First-principles data

Task: estimate the r2SCAN+rVV10 result for K$_2$LiNp$_3$S$_8$ in P1, #1.
Answer: theoretical minimum direct band gap 0.70 eV and theoretical E$_g$^SOC 0.54 eV

Q: What does HSE06 give for KHBr$_3$ in P2$_1$/c, #14?
A: The theoretical minimum direct band gap is 0.09 eV, the theoretical E$_g$^SOC is 0.06 eV and the theoretical lowest direct bandgap including spin-orbit interaction is 0.06 eV.

Task: estimate the HSE06 result for CsCuZrTeS$_2$ in Cmcm, #63.
Answer: theoretical minimum direct band gap 0.39 eV, theoretical E$_g$^SOC 0.34 eV and theoretical lowest direct bandgap including spin-orbit interaction 0.34 eV

Task: estimate the HSE06 result for Eu$_2$IrH$_5$ in I4mm, #107.
Answer: theoretical minimum direct band gap 1.03 eV

Task: estimate the r2SCAN result for Bi6Ti3MoO18 in P1.
Answer: theoretical minimum direct band gap 2.46 eV and theoretical E$_g$^SOC 2.41 eV

Task: estimate the r2SCAN+U result for ZnMnAs$_2$O$_7$ in P2$_1$/c, #14.
Answer: theoretical minimum direct band gap 2.09 eV

Task: estimate the HSE06 result for Ca$_7$H$_{12}$At$_2$ in P$\bar{6}$, #174.
Answer: theoretical minimum direct band gap 4.31 eV, theoretical E$_g$^SOC 3.28 eV and theoretical lowest direct bandgap including spin-orbit interaction 3.83 eV

Q: What does HSE06 give for PtGe2Te2Se2 in C2/m?
A: The theoretical minimum direct band gap is 0.51 eV, the theoretical E$_g$^SOC is 0.40 eV and the theoretical lowest direct bandgap including spin-orbit interaction is 0.49 eV.